Simulation summary

NbBr4 (No. 12) | PET-MAD-S 1.6+D3(BJ) (machine-learned potential) | E_form: -1.27 eV per atom